Computed values

According to LDA, BaSrTi2O6 in P4/mmm has a lattice parameter a of 3.895 angstrom, a unit-cell edge length c of 7.785 angstrom, a D_calc of 5.858 g cm⁻³, a mean nearest-neighbour (NN) spacing of 2.096 angstrom and a mean bond length at the Sr site for 12-fold coordination of 2.723 angstrom.
According to PBE, Mo_{W} in delta-WN (1/18 substitution) has a lattice parameter a of 2.871 angstrom, a unit-cell edge length c of 2.899 angstrom, an average distance from the impurity site to the 6 nearest atoms of 2.238 angstrom and a relative change in volume per atom of -0.028 %.
According to r²SCAN+rVV10, Sb_{W} (next to 4 Se, 2 Te and 2 W) in W3MoSe4Te4 in Pm, monoclinic (1/6 substitution) has a lattice parameter a of 6.228 angstrom, a b of 3.501 angstrom, a unit-cell edge length c of 13.98 angstrom, an average distance from the impurity site to the 8 nearest atoms of 2.935 angstrom and a relative change in volume per atom of 2.383 %.
According to PBE, I_{Te} in SnGeSeTe in R3m, rhombohedral (1/7 substitution) has a lattice parameter a of 4.231 angstrom, a unit-cell edge length c of 22.39 angstrom, an average distance from the impurity site to the 3 nearest atoms of 3.127 angstrom and a relative change in volume per atom of 0.772 %.
According to PBE, S substituting for N (next to 6 Ti) in Ti2NbN3 in P-3m1 (1 in 12) has a lattice parameter a of 3.088 angstrom, a unit-cell edge length c of 7.599 angstrom, an average distance from the impurity site to the 6 nearest atoms of 2.375 angstrom and a relative change in volume per atom of 4.615 %.
At the PBE+D3(BJ) level, Ga2TeSe in P3m1, trigonal shows a lattice parameter a of 3.937 angstrom and a unit-cell edge length c of 32.40 angstrom.
In experiments on InN (P63mc), a = 3.533, c = 5.692 Å and the density is 6.88 g/cm³. According to r2SCAN, wurtzite InN in P63mc has a lattice parameter a of 3.551 angstrom, a unit-cell edge length c of 5.728 angstrom, a D_calc of 6.839 g cm⁻³, a mean nearest-neighbour (NN) spacing of 2.163 angstrom and a minimum distance between any two atoms of 2.163 angstrom.
According to PBE, NaLiNb2O6 (sodium lithium niobium oxide) in R3, rhombohedral has a lattice parameter a of 5.393 angstrom, a unit-cell edge length c of 14.01 angstrom, a D_calc of 4.402 g cm⁻³, a mean nearest-neighbour (NN) spacing of 1.960 angstrom and a mean bond length at the Nb site for 3-fold coordination of 1.885 angstrom.
According to PBEsol, P_{Si} in SnGeSi in P-3m1, trigonal (1/8 substitution) has a lattice parameter a of 4.168 angstrom, a unit-cell edge length c of 10.12 angstrom, an average distance from the impurity site to the 4 nearest atoms of 2.465 angstrom and a relative change in volume per atom of -0.171 %.
At the PBEsol level, Mg6CrZnO8 (magnesium chromium zinc oxide) in P4/mmm, tetragonal shows a lattice parameter a of 4.248 angstrom and a unit-cell edge length c of 8.462 angstrom.
According to PBEsol, Pt_{Ag} (site 3 of 4) in AuAg9In2 intermetallic in P4/mmm, tetragonal (5.56% Pt doping) has a lattice parameter a of 4.114 angstrom, a unit-cell edge length c of 12.23 angstrom, an average distance from the impurity site to the 12 nearest atoms of 2.896 angstrom and a relative change in volume per atom of -0.731 %.
At the PBE+D3(BJ) level, In3GaSe3S in P3m1, trigonal shows a lattice parameter a of 3.926 angstrom and a unit-cell edge length c of 16.32 angstrom.
At the rev-vdW-DF2 level, GeSb2Se2Te2 in R3m, rhombohedral shows a lattice parameter a of 4.155 angstrom, a unit-cell edge length c of 40.01 angstrom, a D_calc of 6.072 g cm⁻³, a mean nearest-neighbour (NN) spacing of 2.903 angstrom and an average spacing between neighboring layers of 13.34 angstrom.
When NiO (R-3m) is measured, a = 4.18 Å (NaCl type, rhombohedrally distorted). According to PBE, NiO (nickel oxide) in R-3m, rhombohedral has a lattice parameter a of 2.970 angstrom and a unit-cell edge length c of 7.229 angstrom.
According to r2SCAN, As substituting for P in In4SbP3 in P-43m (1 in 12) has a lattice parameter a of 6.079 angstrom, an average distance from the impurity site to the 4 nearest atoms of 2.659 angstrom and a relative change in volume per atom of 0.586 %.
According to PBEsol, a two-dimensional crystal of AsSbSTe2 (+1.5% in-plane biaxial strain) has a lattice parameter a of 4.058 angstrom and a geometric thickness (center to center of the outermost atoms) of 6.752 angstrom.